Calculated properties

## B11 TiAu [P4/nmm], Zr_Au defect, 12.5% Zr
r2SCAN results
lattice constant a: 3.359 Å
lattice constant c: 6.069 Å
mean distance from the doped site to its 14 nearest neighbours: 3.033 Å
change in volume per atom: 1.702 %